First-principles data

Li2Sr2MgTl5 in P4/mbm by r²SCAN -> E_f -0.32 eV/atom
LiBeF₃ in Cc by r2SCAN+rVV10 -> E_f -3.36 eV/atom; vs expt.: LiBeF3 (phase not stated): formation enthalpy -394.8 kcal/mol (298 K)
CuAuS in Cmme by r²SCAN -> E_f -0.12 eV/atom
CsTlI₃ in Cm by r2SCAN+rVV10 -> E_f -0.94 eV/atom
ScBC in P6̄m2 by GGA-PBEsol -> E_f -0.72 eV/atom
RbKAgPS₄ in I4̄ by r²SCAN -> E_f -0.87 eV/atom
anti-post-perovskite V₃PN by r²SCAN -> E_f -1.05 eV/atom
NH₃F₈ in R3m by optB86b-vdW -> E_f -1.03 eV/atom
Na₂Th₂P₃F in R3m by r²SCAN -> E_f -1.64 eV/atom
PdAgAl4 in P4/mmm by r²SCAN -> E_f -0.33 eV/atom
BaPbSnO₃ in P2₁/m by r²SCAN -> E_f -1.72 eV/atom
SnPo in Fm3̄m by r2SCAN+rVV10 -> E_f -0.14 eV/atom
CaCu5-type YCu₅ in P6/mmm by r²SCAN -> E_f -0.20 eV/atom
NaPH2S4 in Fdd2 by r2SCAN+rVV10 -> E_f -0.47 eV/atom
C15 HfZn2 in Fd-3m by r2SCAN+rVV10 -> E_f -0.30 eV/atom
orthorhombic LaTaO₄ by HSE -> E_f -3.35 eV/atom
MoCu₃Be₈ in P3m1 by r²SCAN -> E_f -0.05 eV/atom
La₂YbRh₂ in Cmmm by r²SCAN -> E_f -0.62 eV/atom
3R-ZrCl₂ by r2SCAN+rVV10 -> E_f -2.04 eV/atom; vs expt.: ZrCl2 (phase not stated): formation enthalpy -120 kcal/mol, or -1.73 eV/atom (single crystal, 298.15 K)
LuCoGe₃ in Cmmm by r²SCAN -> E_f -0.43 eV/atom
RbBr₃ in R3̄m by r2SCAN+rVV10 -> E_f -1.03 eV/atom; vs expt.: RbBr3 (Pnma): formation enthalpy -100 kcal/mol (298 K)
Ba₄BiAsO in I4mm by r2SCAN+rVV10 -> E_f -1.77 eV/atom
ZrAsTe in Immm by vdW-DF3-opt2 -> E_f -0.93 eV/atom
CuIn4 in P4/mmm by r2SCAN+rVV10 -> E_f 0.00 eV/atom